HSE06 on r²SCAN geometries predicts that a Zn atom (bonded to 4 O and 1 H; to 5 O without the defect; 2.17 Å from the defect) at an O vacancy holding one H (charge +1; as H on metal; the missing O was bonded to 2 In and 2 Zn; nearest metals In at 2.2 Å, Zn at 2.3 Å, Zn at 3.2 Å, In at 3.3 Å and Ga at 3.5 Å) in InGaZnO$_4$ (amorphous, low density, 5.24 g/cm³) (remark: such values missed their lab check; a learned potential made the glass; includes a lasting rearrangement of the glass) has a C_Q (e²qQ/h) of ⁶⁷Zn of -40.1 MHz.